Simulation summary

According to r²SCAN, the Σ9 (110) twist grain boundary in fcc Cu has a smallest distance between two Cu atoms of 2.25 angstrom.